Calculated properties

When an In atom (bonded to 6 O; 3.93 Å from the defect) at an O vacancy holding one H (charge +1; as H on metal; the missing O was bonded to 1 In and 2 Zn; nearest metals Zn at 1.8 Å, In at 2.2 Å, Zn at 2.3 Å, In at 2.8 Å and Ga at 3.1 Å) in a-InGaZnO4 obtained at a quenching rate of 270 K ps⁻¹ is calculated with LAK on r²SCAN geometries (remark: such values missed their lab check, which had only other elements; a learned potential made the glass; includes a lasting rearrangement of the glass), the C_Q(¹¹⁵In) is -211 MHz.